| Compound | Space group | Functional | Result |
|---|---|---|---|
| CsKTiSe₃ | C2/m | r2SCAN+rVV10 | computed minimum vertical gap between the valence and conduction bands 1.40 eV |
| Pd₈Te | I4/mmm | r2SCAN | intensity reflection coefficient at 450 nm 59 %; intensity reflection coefficient at 550 nm 67 %; intensity reflection coefficient at 633 nm 70 %; intensity reflection coefficient at 650 nm 71 % |
| LaCu2AsN | Cmcm | r2SCAN | electron occupation of the 4s subshell per arsenic atom 1.6; occupied As 4s band centre relative to EF -11.59 eV; electron occupation of the 4p subshell per arsenic atom 4.0; occupied As 4p band centre relative to EF -3.67 eV; electron occupation of the 2p subshell per nitrogen atom 4.2; occupied N 2p band centre relative to EF -2.67 eV |
| Sc₃TaMn₈ | P1 | r2SCAN | atomic volume 16 Å³/atom |
| LuNbO₄ (lutetium niobate) | P2/c | r2SCAN | me* (28° from [100]) 2.0 m0; electron effective mass at 28° from the normal to the ab plane 3.6 m0; electron effective mass along the b axis 4.5 m0 |
| Hf₄Co₇Si₆ | Im3̄m | r2SCAN | absorption cross section per unit volume of a small sphere in water from 400 to 700 nm 12 μm²/μm³; absorption cross section per unit volume of a small sphere in water from 700 to 1350 nm 2.1 μm²/μm³ |
| LaIrPtGa₂ | P4/nmm | r2SCAN | intensity reflection coefficient at 450 nm 51 %; intensity reflection coefficient at 550 nm 52 %; intensity reflection coefficient at 633 nm 54 %; intensity reflection coefficient at 650 nm 53 % |
| RhIrPt₂ | I4̄m2 | r2SCAN | Vzz at the Rh nucleus 0.64 ×10²¹ V/m²; asymmetry parameter η of the Rh EFG tensor 0.00 |